tetragonal BaPbO$_{2}$ (P4/mmm, tetragonal) was studied in DFT (PBEsol), where its elastic Debye temperature θ$_{D}$ equals 274.1 K.